an unsupported 5-cation-layer HfO<sub>2</sub> (111) slab cleaved from the monoclinic P21/c phase (49 Å² surface cell, 1 × (one O swapped for 2 F) on each of the top and bottom faces) was studied in r²SCAN+rVV10 (remark: not checked against measurements), where its spacing between cation layers 1 and 2 (counted from the surface, mean of both faces) equals 2.814 Å and its spacing between cation layers 2 and 3 (counted from the surface, mean of both faces) equals 2.812 Å.
The removal of one surface atom as InBr3(g) on (111)-oriented bixbyite In<sub>2</sub>O<sub>3</sub> with 1.7 oxygen atoms per nm² of its clean surface exchanged for bromine at 2 Br per O (1.78 nm² surface cell) was studied in RPBE//r²SCAN+rVV10 (remark: not checked against measurements; an upper bound), where its removal energy (at the easiest site found, with any ligands taken from the surface) equals 2.38 eV.
Within PBEsol on HSE06 geometries, a Cu<sub>Ga</sub> center in beta-gallium oxide (charge +1, spin 3/2, on the Ga site with 6 O at a mean 2.00 Å, about Cs symmetry, nucleus: Ga with 4 O at 1.82 to 1.89 Å, 3.4 Å from the atom with the most spin, mean of 2 alike) (remark: not a gapped ground state in this method; the isotropic part lacks core polarization) is found to have an isotropic ⁶⁹Ga hyperfine coupling a of -12.2 MHz and an axial ⁶⁹Ga hyperfine coupling b (A∥ = a + 2b) of 0.77 MHz.
Within LDA, polar Pca2₁ HfO<sub>2</sub> containing Be on 3.12% of cation sites together with compensating O-site vacancies on 1.56% of O sites ((111) film, 0% biaxial strain, one Hf<sub>31</sub>BeO<sub>63</sub> SQS) (remark: not checked against measurements) is found to have a mean static permittivity (at fixed strain) of 21.1, a static permittivity normal to the film (at fixed strain) of 21.8, a mean optical permittivity of 5.08, a static permittivity along the long axis a (at fixed strain) of 18.7, a static permittivity along b (at fixed strain) of 23.0 and a static permittivity along the polar axis c (at fixed strain) of 21.4.
Within rev-vdW-DF2, adsorbed RhH(PF<sub>3</sub>)<sub>3</sub> on Al/Rh-terminated RhAl(110) (remark: this method missed its lab check; some starts fell apart, so it may be short-lived) is found to have a formation energy (against Rh(s), HF(g), PH3(g) and H2(g)) of -8.05 eV.
Sc<sub>3</sub>MgRu<sub>2</sub> [P4/mmm, No. 123] (single-crystalline, (111) top surface, in-plane current with I ⟂ [1-10], specularity parameter p = 0 at all surfaces) was studied in r²SCAN + a Boltzmann size-effect model (remark: not checked against measurements; its bulk resistivity comes from a calculation that missed its lab check), where its thin-film resistivity at 295 K (5 nm thick) equals 18.7 μΩ cm, its thin-film resistivity at 295 K (10 nm thick) equals 14.6 μΩ cm and its thin-film resistivity at 295 K (20 nm thick) equals 12.4 μΩ cm.
atomic chlorine overlayer on the molybdenum (111) surface (surface cell area 1.2 nm²) was studied in rev-vdW-DF2 (remark: the surface itself rearranges), where its mean formation energy per adsorbate (11.6 per nm², against Cl2(g)) equals -2.35 eV, its mean formation energy per adsorbate (12.5 per nm², against Cl2(g)) equals -2.22 eV, its mean formation energy per adsorbate (13.3 per nm², against Cl2(g)) equals -2.07 eV and its mean formation energy per adsorbate (15.0 per nm², against Cl2(g)) equals -1.81 eV.
(di-sec-butylamino)silane adsorbed on bare Cu(111) (not dissociated, surface concentration 1.14E14 cm-2) was studied in r²SCAN+rVV10, where its deformation energy of the surface equals 0.06 eV, its deformation energy of the adsorbate equals 1.30 eV, its interaction energy of the deformed adsorbate and surface equals -2.72 eV and its nonlocal dispersion term of the adsorption energy equals -0.86 eV.
Within ωB97M(2)//PBE0-D3(BJ), the gas-phase reaction SiH(NMe2)3 → SiH(NMe2)2 + NMe2 (remark: not checked against measurements) is found to have a bond dissociation enthalpy at 298 K of 411.7 kJ/mol.
antipolar orthorhombic (Pbca) HfO2 with Sn on 12.5% of the cation sites (stress-free, one quasi-random Hf28Sn4O64 cell) was studied in HSE06 on r²SCAN+rVV10 geometries (remark: not checked against measurements), where its highest filled level relative to the polar Pca21 phase's (aligned at the anions) equals -0.12 eV and its lowest empty level relative to the polar Pca21 phase's (aligned at the anions) equals -0.02 eV.
the gas-phase ion-pair formation e⁻ + GaCl3(thf) → GaCl2(thf)⁺ + Cl⁻ + e⁻ (thf: tetrahydrofuran) was studied in ωB97M-V//ωB97X-D3(BJ) (remark: not checked against measurements), where its thermochemical threshold energy at 0 K equals 7.21 eV.
Within r²SCAN+rVV10, Cl-adsorbed Al(110) (θ = 2.2 Cl/nm², initially adsorbate-free surface) (0.90 nm² surface cell) is found to have a number of broken back bonds in the cell of 0.0.